Simulation summary

formula & space group & case & method & adsorption energy of intact NH$_3$ (RPBE) [eV] \\
\hline
(110) tetragonal Ti$_5$Te$_4$ surface & I4/m & - & RPBE & -0.62 \\
(100) orthorhombic Ni$_2$Ge surface & - & - & RPBE & -0.72 \\
(10$\bar{1}$0) hexagonal Mo$_4$Zr$_9$B surface & P6$_3$/mmc & - & RPBE & -0.79 \\
(001) tetragonal ZrY$_2$N$_3$ surface & I4/mmm & - & RPBE & -0.47 \\
Ti4GeSb2 & I4/mcm & (110) surface & RPBE & -0.60 \\
(013) orthorhombic Sc$_3$As$_2$ surface & Pnma & - & RPBE & -0.90 \\
(100) tetragonal Y$_3$LiTe$_4$ surface & I4/mmm & - & RPBE & -0.69 \\
(10$\bar{1}$4) hexagonal ZnPrGe surface & P6$_3$/mmc & - & RPBE & -0.68 \\